{"formula": "Hf4TeS3H4Br4", "sg": "R3m", "xc": "HSE06+D3", "ΔH_mix relative to HfSHBr (R3m) and HfTeHBr (R3m) [meV atom⁻¹]": 3.204}